At the a dielectric-dependent hybrid + SOC level, the LaSc0.25Lu0.75O3/SrSnO3 interface (substrate: SrSnO3(001)) shows a ΔEv (first layer relative to the second layer) of 1.085 eV, a theoretical band gap Eg of the first layer of 6.308 eV and a theoretical band gap Eg of the second layer of 4.281 eV.